DFT results

We ran r²SCAN on La/F co-substituted polar orthorhombic HfO2, La at 6.25% of the cation sublattice and F at 3.12% of the anion sublattice (stress-free, one quasi-random Hf30La2O62F2 cell, single domain, axis 1 the long one and 3 along the polarization as counted from fluorite) (remark: not checked against measurements) and found that its stress-form piezoelectric constant (e33) is -1.34 C/m², its stress-form piezoelectric constant (e31) is -2.01 C/m², its stress-form piezoelectric constant (e32) is -1.34 C/m², its stress-form piezoelectric constant (e15) is -0.34 C/m² and its stress-form piezoelectric constant (e24) is 0.66 C/m².
We ran LDA on wurtzite AlN with 25% In on the cation sublattice, the In atoms occupying only every other basal plane (stress-free, Al36In12N48 cell, single domain) (remark: not checked against measurements) and found that its stress-form piezoelectric constant (e33) is 1.26 C/m², its stress-form piezoelectric constant (e31) is -0.59 C/m², its stress-form piezoelectric constant (e15) is -0.42 C/m² and its e31,eff of a substrate-clamped thin film is -0.98 C/m².
We ran LDA on w-Al0.75Sc0.25N with 6.25% Zr and 2.08% compensating vacancies on the cation sublattice ((0001) film at +1% biaxial strain, one quasi-random Al32Sc12Zr3N48 cell, single domain) (remark: not checked against measurements) and found that its stress-form piezoelectric constant (e33) is 3.39 C/m², its stress-form piezoelectric constant (e31) is -0.75 C/m², its stress-form piezoelectric constant (e15) is -0.17 C/m² and its e31,eff of a substrate-clamped thin film is -3.35 C/m².
When polar o-Hf0.5Zr0.5O2 with 3.12% of the cations replaced by Ba and 1.56% of the O sites left vacant as compensation ((001) film at +3% biaxial strain, one quasi-random Zr16Hf15BaO63 cell, single domain, axis 1 the long one and 3 along the polarization as counted from fluorite) is calculated with r2SCAN+rVV10 (remark: not checked against measurements), the stress-form piezoelectric constant (e33) is -2.91 C/m², the stress-form piezoelectric constant (e31) is -5.07 C/m², the stress-form piezoelectric constant (e32) is -3.02 C/m², the stress-form piezoelectric constant (e15) is -0.89 C/m² and the stress-form piezoelectric constant (e24) is 0.11 C/m².
When polar orthorhombic (Pca21) ZrO2 ((111) film at +1% biaxial strain, single domain, axis 1 the long one and 3 along the polarization as counted from fluorite) is calculated with r²SCAN (remark: not checked against measurements), the stress-form piezoelectric constant (e33) is -1.44 C/m², the stress-form piezoelectric constant (e31) is -2.37 C/m², the stress-form piezoelectric constant (e32) is -1.98 C/m², the stress-form piezoelectric constant (e15) is -0.39 C/m² and the stress-form piezoelectric constant (e24) is 0.74 C/m².
When wurtzite GaN doped with 8.33% Y on the cation sites (stress-free, one quasi-random Ga44Y4N48 cell, single domain) is calculated with PBEsol (remark: not checked against measurements), the stress-form piezoelectric constant (e33) is 1.10 C/m², the stress-form piezoelectric constant (e31) is -0.50 C/m², the stress-form piezoelectric constant (e15) is -0.30 C/m² and the e31,eff of a substrate-clamped thin film is -0.87 C/m².
We ran PBEsol on wurtzite Al0.67Sc0.33N doped with 8.33% Y on the cation sites (stress-free, one quasi-random Al28Sc16Y4N48 cell, single domain) (remark: not checked against measurements) and found that its stress-form piezoelectric constant (e33) is 2.79 C/m², its stress-form piezoelectric constant (e31) is -0.77 C/m², its stress-form piezoelectric constant (e15) is -0.27 C/m² and its e31,eff of a substrate-clamped thin film is -2.90 C/m².
We ran r²SCAN on polar orthorhombic Hf0.5Zr0.5O2 (space group Pca2_1) with 6.25% of the cations replaced by Gd and 6.25% by Ta (stress-free, one quasi-random Hf14Zr14Gd2Ta2O64 cell, single domain, axis 1 the long one and 3 along the polarization as counted from fluorite) (remark: not checked against measurements) and found that its stress-form piezoelectric constant (e33) is -1.46 C/m², its stress-form piezoelectric constant (e31) is -2.04 C/m², its stress-form piezoelectric constant (e32) is -1.69 C/m², its stress-form piezoelectric constant (e15) is -0.31 C/m² and its stress-form piezoelectric constant (e24) is 0.71 C/m².
When wurtzite AlN doped with 41.7% In on the cation sites (stress-free, one quasi-random Al28In20N48 cell, single domain) is calculated with LDA (remark: not checked against measurements), the stress-form piezoelectric constant (e33) is 1.32 C/m², the stress-form piezoelectric constant (e31) is -0.63 C/m², the stress-form piezoelectric constant (e15) is -0.43 C/m² and the e31,eff of a substrate-clamped thin film is -1.07 C/m².
When Ti-doped polar orthorhombic Hf0.5Zr0.5O2 (Pca2₁) with Ti on 6.25% of cation sites ((001) film at 0% biaxial strain, one quasi-random Hf15Zr15Ti2O64 cell, single domain, axis 1 the long one and 3 along the polarization as counted from fluorite) is calculated with PBEsol (remark: not checked against measurements), the stress-form piezoelectric constant (e33) is -1.69 C/m², the stress-form piezoelectric constant (e31) is -2.30 C/m², the stress-form piezoelectric constant (e32) is -1.96 C/m², the stress-form piezoelectric constant (e15) is -0.43 C/m² and the stress-form piezoelectric constant (e24) is 0.73 C/m².
We ran r2SCAN+rVV10 on charge-compensated Y/Ga co-doped polar orthorhombic ZrO2 (Pca2_1) with Y on 6.25% and Ga on 6.25% of cation sites and vacancies on 3.12% of O sites (stress-free, one quasi-random Zr28Y2Ga2O62 cell, single domain, axis 1 the long one and 3 along the polarization as counted from fluorite) (remark: not checked against measurements; functionals disagree widely) and found that its stress-form piezoelectric constant (e33) is -2.16 C/m².
When w-Al0.67Sc0.33N with 6.25% Ge and 2.08% compensating vacancies on the cation sublattice (stress-free, one quasi-random Al28Sc16Ge3N48 cell, single domain) is calculated with r²SCAN (remark: not checked against measurements), the stress-form piezoelectric constant (e33) is 2.44 C/m², the stress-form piezoelectric constant (e31) is -0.53 C/m², the stress-form piezoelectric constant (e15) is -0.23 C/m² and the e31,eff of a substrate-clamped thin film is -1.96 C/m².
We ran r²SCAN on polar o-ZrO2 with 12.5% of the cations replaced by Ga and 3.12% of the O sites left vacant as compensation ((111) film at +2% biaxial strain, one quasi-random Zr28Ga4O62 cell, single domain, axis 1 the long one and 3 along the polarization as counted from fluorite) (remark: not checked against measurements; the polar phase is strongly distorted) and found that its stress-form piezoelectric constant (e33) is -0.94 C/m², its stress-form piezoelectric constant (e31) is -1.41 C/m², its stress-form piezoelectric constant (e32) is -1.03 C/m², its stress-form piezoelectric constant (e15) is -0.15 C/m² and its stress-form piezoelectric constant (e24) is 0.82 C/m².
We ran r2SCAN+rVV10 on wurtzite GaN doped with 41.7% Sc on the cation sites ((0001) film at -2% biaxial strain, one quasi-random Ga28Sc20N48 cell, single domain) (remark: not checked against measurements) and found that its stress-form piezoelectric constant (e33) is 1.23 C/m², its stress-form piezoelectric constant (e31) is -0.63 C/m², its stress-form piezoelectric constant (e15) is -0.37 C/m² and its e31,eff of a substrate-clamped thin film is -1.28 C/m².
We ran PBEsol on the polar o-phase of HfO2 (Pca2₁) ((011) film at 0% biaxial strain, single domain, axis 1 the long one and 3 along the polarization as counted from fluorite) (remark: not checked against measurements) and found that its stress-form piezoelectric constant (e33) is -1.34 C/m², its stress-form piezoelectric constant (e31) is -1.53 C/m², its stress-form piezoelectric constant (e32) is -1.40 C/m², its stress-form piezoelectric constant (e15) is -0.23 C/m² and its stress-form piezoelectric constant (e24) is 0.68 C/m².
When wurtzite AlN doped with 25% Sc on the cation sites ((0001) film at -1% biaxial strain, one quasi-random Al36Sc12N48 cell, single domain) is calculated with LDA (remark: not checked against measurements), the stress-form piezoelectric constant (e33) is 2.15 C/m², the stress-form piezoelectric constant (e31) is -0.80 C/m², the stress-form piezoelectric constant (e15) is -0.36 C/m² and the e31,eff of a substrate-clamped thin film is -1.96 C/m².
When GaN (wurtzite), Mg content 8.33% and Ge content 8.33% of cation sites (stress-free, one quasi-random Ga40Mg4Ge4N48 cell, single domain) is calculated with r²SCAN (remark: not checked against measurements), the stress-form piezoelectric constant (e33) is 0.75 C/m², the stress-form piezoelectric constant (e31) is -0.41 C/m², the stress-form piezoelectric constant (e15) is -0.29 C/m² and the e31,eff of a substrate-clamped thin film is -0.60 C/m².
We ran r2SCAN+rVV10 on polar o-HfO2 with 6.25% of the cations replaced by Y and 1.56% of the O sites left vacant as compensation ((001) film at +3% biaxial strain, one quasi-random Hf30Y2O63 cell, single domain, axis 1 the long one and 3 along the polarization as counted from fluorite) (remark: not checked against measurements) and found that its stress-form piezoelectric constant (e33) is -2.55 C/m², its stress-form piezoelectric constant (e31) is -4.24 C/m², its stress-form piezoelectric constant (e32) is -2.30 C/m², its stress-form piezoelectric constant (e15) is -0.81 C/m² and its stress-form piezoelectric constant (e24) is 0.21 C/m².
When GaN (wurtzite), Zn content 8.33% and Si content 8.33% of cation sites ((0001) film at +2% biaxial strain, one quasi-random Ga40Zn4Si4N48 cell, single domain) is calculated with PBEsol (remark: not checked against measurements), the stress-form piezoelectric constant (e33) is 0.97 C/m², the stress-form piezoelectric constant (e31) is -0.23 C/m², the stress-form piezoelectric constant (e15) is -0.18 C/m² and the e31,eff of a substrate-clamped thin film is -0.48 C/m².
We ran r²SCAN on wurtzite GaN with Sc on 16.7% of the cation sites ((0001) film at -1% biaxial strain, one quasi-random Ga40Sc8N48 cell, single domain) (remark: not checked against measurements) and found that its stress-form piezoelectric constant (e33) is 0.92 C/m², its stress-form piezoelectric constant (e31) is -0.53 C/m², its stress-form piezoelectric constant (e15) is -0.33 C/m² and its e31,eff of a substrate-clamped thin film is -0.85 C/m².
When wurtzite AlN doped with 25% Y on the cation sites (stress-free, one quasi-random Al36Y12N48 cell, single domain) is calculated with r2SCAN+rVV10 (remark: not checked against measurements), the stress-form piezoelectric constant (e33) is 1.92 C/m², the stress-form piezoelectric constant (e31) is -0.77 C/m², the stress-form piezoelectric constant (e15) is -0.42 C/m² and the e31,eff of a substrate-clamped thin film is -1.64 C/m².
When polar o-Hf0.5Zr0.5O2 with 12.5% of the cations replaced by La and 3.12% of the O sites left vacant as compensation ((111) film at 0% biaxial strain, one quasi-random Hf14Zr14La4O62 cell, single domain, axis 1 the long one and 3 along the polarization as counted from fluorite) is calculated with r²SCAN (remark: not checked against measurements; functionals disagree widely), the stress-form piezoelectric constant (e33) is -0.17 C/m².
When wurtzite ZnO doped with 16.7% Mg on the cation sites ((0001) film at -2% biaxial strain, one quasi-random Zn40Mg8O48 cell, single domain) is calculated with r2SCAN+rVV10 (remark: not checked against measurements), the stress-form piezoelectric constant (e33) is 1.12 C/m², the stress-form piezoelectric constant (e31) is -0.77 C/m², the stress-form piezoelectric constant (e15) is -0.60 C/m² and the e31,eff of a substrate-clamped thin film is -1.30 C/m².
We ran r2SCAN+rVV10 on polar o-HfO2 with 3.12% of the cations replaced by Mg and 1.56% of the O sites left vacant as compensation ((111) film at +2% biaxial strain, one quasi-random Hf31MgO63 cell, single domain, axis 1 the long one and 3 along the polarization as counted from fluorite) (remark: not checked against measurements) and found that its stress-form piezoelectric constant (e33) is -1.25 C/m², its stress-form piezoelectric constant (e31) is -2.25 C/m², its stress-form piezoelectric constant (e32) is -1.58 C/m², its stress-form piezoelectric constant (e15) is -0.38 C/m² and its stress-form piezoelectric constant (e24) is 0.61 C/m².
When wurtzite Ga0.75Sc0.25N with La on 16.7% of the cation sites (stress-free, one quasi-random Ga28Sc12La8N48 cell, single domain) is calculated with r2SCAN+rVV10 (remark: not checked against measurements), the stress-form piezoelectric constant (e33) is 1.69 C/m², the stress-form piezoelectric constant (e31) is -0.59 C/m², the stress-form piezoelectric constant (e15) is -0.48 C/m² and the e31,eff of a substrate-clamped thin film is -1.49 C/m².
When wurtzite AlN with Sc on 41.7% of the cation sites, with the dopants filling whole columns along c (stress-free, Al28Sc20N48 cell, single domain) is calculated with r2SCAN+rVV10, the stress-form piezoelectric constant (e33) is 2.98 C/m², the stress-form piezoelectric constant (e31) is -0.82 C/m², the stress-form piezoelectric constant (e15) is -0.22 C/m² and the e31,eff of a substrate-clamped thin film is -3.04 C/m².
We ran HSE06 on Al0.67Sc0.33N (wurtzite), Zn content 8.33% and Si content 8.33% of cation sites (stress-free, one quasi-random Al24Sc16Si4Zn4N48 cell, single domain) (remark: not checked against measurements) and found that its stress-form piezoelectric constant (e33) is 2.48 C/m², its stress-form piezoelectric constant (e31) is -0.69 C/m², its stress-form piezoelectric constant (e15) is -0.26 C/m² and its e31,eff of a substrate-clamped thin film is -2.25 C/m².
We ran LDA on AlN (wurtzite), Ca content 4.17% and Ti content 4.17% of cation sites (stress-free, one quasi-random Al44Ca2Ti2N48 cell, single domain) (remark: not checked against measurements) and found that its stress-form piezoelectric constant (e33) is 1.77 C/m², its stress-form piezoelectric constant (e31) is -0.65 C/m², its stress-form piezoelectric constant (e15) is -0.35 C/m² and its e31,eff of a substrate-clamped thin film is -1.31 C/m².
We ran r2SCAN+rVV10 on wurtzite-type AlN with Y substituting 25% of the cations in c-axis-oriented columns (stress-free, Al36Y12N48 cell, single domain) (remark: not checked against measurements) and found that its stress-form piezoelectric constant (e33) is 1.81 C/m², its stress-form piezoelectric constant (e31) is -0.68 C/m², its stress-form piezoelectric constant (e15) is -0.43 C/m² and its e31,eff of a substrate-clamped thin film is -1.35 C/m².
When polar o-Hf0.5Zr0.5O2 with 3.12% of the cations replaced by Sr and 1.56% of the O sites left vacant as compensation ((001) film at 0% biaxial strain, one quasi-random Zr16Hf15SrO63 cell, single domain, axis 1 the long one and 3 along the polarization as counted from fluorite) is calculated with LDA (remark: not checked against measurements), the stress-form piezoelectric constant (e33) is -1.60 C/m², the stress-form piezoelectric constant (e31) is -1.04 C/m², the stress-form piezoelectric constant (e32) is -1.61 C/m², the stress-form piezoelectric constant (e15) is -0.15 C/m² and the stress-form piezoelectric constant (e24) is 0.67 C/m².
When Sc/H co-substituted polar orthorhombic HfO2, Sc at 3.12% of the cation sublattice and H at 1.56% of the anion sublattice (stress-free, one quasi-random Hf31ScO63H cell, single domain, axis 1 the long one and 3 along the polarization as counted from fluorite) is calculated with r2SCAN+rVV10 (remark: not checked against measurements), the stress-form piezoelectric constant (e33) is -1.32 C/m², the stress-form piezoelectric constant (e31) is -1.51 C/m², the stress-form piezoelectric constant (e32) is -1.42 C/m², the stress-form piezoelectric constant (e15) is -0.23 C/m² and the stress-form piezoelectric constant (e24) is 0.60 C/m².
When GaN (wurtzite), Ca content 12.5% and Zr content 12.5% of cation sites (stress-free, one quasi-random Ga36Ca6Zr6N48 cell, single domain) is calculated with PBEsol (remark: not checked against measurements), the stress-form piezoelectric constant (e33) is 1.42 C/m², the stress-form piezoelectric constant (e31) is -0.49 C/m², the stress-form piezoelectric constant (e15) is -0.27 C/m² and the e31,eff of a substrate-clamped thin film is -1.14 C/m².